With r2SCAN+rVV10, we obtain for Ba2SnBi2 (space group Cmc2_1) a volume per atom of 39.6 Å^3/atom.
Calculations on Hf3Co4Ge2Si2 (space group Immm) with r2SCAN meta-GGA yield a volume per atom of 14.0 Å^3/atom.
With DFT-LDA, we obtain for an ultrathin sheet of InCrS3 a maximum local spin moment of 3.261 Bohr magnetons.
Calculations on Sc4CS3 (space group Cmmm) with DFT (PBEsol) yield a B_0 of 118 GPa.
With r2SCAN meta-GGA, we obtain for the v_Au× defect (site 2 of 3) in NiAu5Cu6 (space group Cmmm) (36 atoms/cell) an average outward displacement of the defect's nearest neighbors of -0.081 angstrom and a maximum host-atom displacement of 0.213 angstrom.
With HSE06 hybrid DFT, we obtain for the (101) facet of Nb4Mo (space group I4/m) (t_film = 8.8 Å) (remark: doubtful: it includes the strain energy of another functional's geometry) a surface energy γ of 2.81 J m⁻².
With r2SCAN+rVV10, we obtain for the In_i× defect in TlIn4I5 (space group Immm) (30 atoms/cell) (remark: doubtful: the cells may differ in a second way, such as a distortion that only some of them made, so their differences needn't come from the stated change) a calculated largest E_g near the Fermi energy of 1.302 eV and a calculated energy gap between occupied and unoccupied states of 0.000 eV.
With TM, we obtain for the Na_Mg defect in Mg2Sc3MnS8 (space group R-3m) (1 in every 4 substituted) a DOS within ~0.4 eV of E_F of 0.098 states/eV per atom, a spin polarisation in the vicinity of the Fermi level of 95.84 %, a M_tot per cell of 7 Bohr magnetons and a maximum local spin moment of 3.737 Bohr magnetons.
Calculations on the Co_Si defect in orthorhombic MgSiN2 (space group Pna2_1) (1 in every 8 substituted) with M06-SX (remark: doubtful: the run may have ended in a false, metastable or unconverged electronic or spin state) yield a calculated largest E_g near the Fermi energy of 1.729 eV, a calculated energy gap between occupied and unoccupied states of 1.300 eV, a M_tot per cell of 3 Bohr magnetons and a maximum local spin moment of 2.539 Bohr magnetons. When undoped MgSiN2 (Pna21) is measured, the band gap is 5.6 eV (X-ray emission and absorption).
Calculations on the (100) surface of ZrNi2Al5 (space group I4/mmm) (4.0 Å film) with PET-MAD-S 1.6 (machine-learned potential) yield a surface energy γ of 1.86 J m⁻².
With r2SCAN meta-GGA, we obtain for Fe3RhCo2 (space group P4/mmm) (remark: doubtful: it includes the strain energy of another functional's geometry) an E_f of -0.21 eV atom⁻¹.
Calculations on the v_Nb× defect (site 3 of 5) in TaNb7AsP7 (space group P2) (32-atom supercell, referenced to the pure elements) with HSE06 hybrid DFT (remark: doubtful: it includes the strain energy of another functional's geometry) yield a formation enthalpy of 5.04 eV.
Calculations on the Ir_Ge× defect in Ca2Ir2GeSi (space group P4mm) (24 atoms/cell) with r2SCAN meta-GGA yield a DOS within ~0.4 eV of E_F of 0.427 states/eV per atom.
Calculations on Zr2Mo2C3 (space group R3m) with DFT (PBEsol) yield a DOS within ~0.2 eV of E_F of 0.588 states/eV per atom, a Hill-averaged shear modulus G_H of 40.08 GPa, an E_VRH of 113.6 GPa, an elastic constant C11 of 371.1 GPa, an elastic constant C12 of 118.2 GPa and an elastic constant C13 of 177.0 GPa.
Calculations on the Cd_Sn defect in CaLaPt4Sn2 (space group P-6m2) (1 in every 8 substituted) with BEEF-vdW (remark: doubtful: it includes the strain energy of another functional's geometry) yield a substitution energy of 0.46 eV.
Calculations on Pt2AgB (space group R3m) with PET-MAD-S 1.6 (machine-learned potential) (remark: without LO-TO splitting) yield a maximum zone-center phonon frequency (no LO-TO splitting) of 470 cm-1.